DFT results

TiAgAl2 (space group P4mm), (110) surface, 8.4 Å film by r²SCAN+SOC -> work function φ 4.10 eV
Li18Th9As16Se2 (space group R3m), far pair by r2SCAN (remark: doubtful) -> pair binding energy (negative = bound) 0.057 eV
AlZn8Mg3 (space group R3m) by AM05 -> mean density of states in a window of roughly ±0.4 eV centred on EF 0.300 states/eV per atom
La, (0001) surface slab, about 15 Å thick by PBEsol -> mean density of states in a window of roughly ±0.2 eV centred on EF 2.436 states/eV per atom
MoSnS3Se (space group C2/m), freestanding sheet, 2 layers by rVV10 -> work function φ 5.85 eV
CuPSe (space group Pnma), (001) surface, 8.0 Å film by MACE-MPA-0 (machine-learned potential) -> surface energy σ 0.78 J m-2
Pt2ZrSe4Te2 (space group Cm), freestanding sheet, 2 layers by LDA -> calculated band gap 0.00 eV
Co2CsS2 (space group I4/mmm), (100)-oriented surface, 5.6 Å film by TM (remark: doubtful: it includes the strain energy of another functional's geometry) -> surface energy σ 0.76 J m-2
Zn5Mg3S5Te3 (space group P3m1) by HSE06 -> calculated width of the largest electronic gap close to EF 1.339 eV, calculated gap between the highest occupied and lowest unoccupied levels 1.339 eV
ScYCS (space group R3m) by r2SCAN -> unit cell dimension a 3.591 Å, c 18.40 Å
AgPt8 (space group I4/mmm), neutral platinum-site vacancy (V_{Pt}) (next to 2 Ag and 8 Pt), 27-atom cell by r2SCAN -> average outward movement of the atoms coordinating the defect site -0.069 Å, maximum host-atom displacement 0.120 Å
CrTiP (space group P-62m) by r2SCAN -> bulk modulus 216 GPa